PBEsol predicts that 8 µm of 3C-SiC, doped to 2e15 cm⁻³ has an energy relative to the constituent binaries of 0.0 meV atom⁻¹.
RPBE predicts that Rh3Pt/Ru(0001) at −2% strain, 320 °C, 10000 Pa (remark: counted from water less hydrogen) has an energy of adsorbed oxygen of 0.83 eV.
r2SCAN predicts that Ge co-doped with Ga (10^20.45 cm⁻³) and Sn (10^20.7 cm⁻³) and grown at 900 °C (remark: in holes, at the solubility limit) has a common logarithm of the doping limit per cubic centimetre of 20.95.
r2SCAN gives Cs2Ag3TeBr3 in P21 a volume per atom of 33.1 Å³/atom.
r2SCAN+rVV10 gives YNbN2Br2 in P2/c a heat of formation of -1.63 eV per atom.
r2SCAN predicts that Al1 C1 Mn3 in Pm-3m has a volume per atom of 12.4 Å³/atom.
r2SCAN+rVV10 predicts that the (001) surface plane of Cl1 La1 Te1 in Pmmn has a surface energy per unit area of 0.10 J/m2.
r2SCAN+rVV10 gives Cs2TeI4 in P4/mmm a net magnetic moment μ of 0.00 μ_B/atom.
r2SCAN+rVV10 gives KZn3AlS5 in Pmn21 (no spin) a volume per atom of 21.3 Å³/atom.
PBE gives Cs1 Ru2 S2 in I4/mmm a mass density of 6.02 g/cc, a cohesive energy of 4.66 eV per atom and a DOS at E_F of 0.29 per eV per atom.
HSE06+D3 gives Cl2 Hg1 in P-3m1 a heat of formation of -0.75 eV per atom. Measurements on Cl2 Hg1 (Cl2 Hg1 type, Pnma) find a formation enthalpy of -55 kcal/mol (298 K).
PBEsol predicts that 2H-AlGaN2 with a thickness of 5 µm and a doping density of 1.8 × 10¹⁶ cm⁻³ has an energy relative to the constituent binaries of 7.9 meV atom⁻¹.
r2SCAN predicts that Th2Rh2Pb in C2/c has a mass density of 12.44 g/cc, a formation energy ΔE_cp relative to the most competing phases of 149 meV atom⁻¹, a cohesive energy of 5.84 eV per atom and a DOS at E_F of 0.41 per eV per atom.
r2SCAN gives sodium-doped SnS with a dopant concentration of 10^18.85 cm⁻³, grown at 300 °C and anion share 1 (remark: in holes, at the solubility limit) a common logarithm of the doping limit per cubic centimetre of 20.09.
r2SCAN gives ordered Rb0.5Na0.5Pd2P2 in Pmc2_1 a volume per atom of 21.8 Å³/atom.
PET-MAD corrected by r2SCAN, by classical dynamics gives F5 Pd1 Rb3 in P4/mbm (remark: an upper limit) a log₁₀ D*_F (800 K, perfect crystal, MD with DFT-corrected potential, value or upper limit) of -8.48 cm²/s and a base-10 logarithm of the partial ionic conductivity of fluorine at 800 K with no defects introduced (value or upper bound) of -3.71 log₁₀ of S/cm.